Calculated properties

r2SCAN+rVV10 gives layered hexagonal (held flat) Al0.67Sc0.33N with Ca on 4.17% of the cation sites and Hf on 4.17% of the cation sites (stress-free, one quasi-random Al28Sc16Hf2Ca2N48 cell) an effective coordination number of aluminum of 4.5, an average bond length of Al of 1.984 angstrom, an effective coordination number of scandium of 4.8, an average bond length of Sc of 2.120 angstrom, an effective coordination number of hafnium of 4.9 and an average bond length of Hf of 2.098 angstrom.

r2SCAN+rVV10 predicts that Ga/Y co-substituted AlN in the layered hexagonal phase, kept flat, with cation-site fractions of 4.17% and 4.17%, respectively (fully relaxed, single Al₄₄Ga₂Y₂N₄₈ SQS) has an effective coordination number of aluminum of 4.6, an average bond length of Al of 1.950 angstrom, an effective coordination number of gallium of 4.6, an average bond length of Ga of 2.008 angstrom, an effective coordination number of yttrium of 4.9 and an average bond length of Y of 2.186 angstrom.

r2SCAN+rVV10 predicts that Al–Gd co-doped polar o-phase Hf₀.₅Zr₀.₅O₂ (Pca2_1) with Al on 3.12% and Gd on 3.12% of cation sites, compensated by vacancies on 1.56% of O sites (fully relaxed, single Hf₁₅Zr₁₅AlGdO₆₃ SQS) has an effective coordination number of aluminum of 4.9, an average bond length of Al of 1.882 angstrom, an effective coordination number of hafnium of 6.7, an average bond length of Hf of 2.127 angstrom, an effective coordination number of zirconium of 6.5 and an average bond length of Zr of 2.140 angstrom.

r2SCAN+rVV10 predicts that Al-doped ferroelectric ZrO₂ (Pca21, 12.5% cation substitution, 3.12% of O sites vacant for charge compensation) with dopants filling adjacent (001) cation planes one after another (σ = 0, Zr₂₈Al₄O₆₂ supercell) (remark: the polar phase is strongly distorted) has an effective coordination number of aluminum of 4.5, an average bond length of Al of 1.844 angstrom, an effective coordination number of zirconium of 6.4, an average bond length of Zr of 2.134 angstrom, an effective coordination number of oxygen of 3.1 and an average bond length of O of 2.085 angstrom.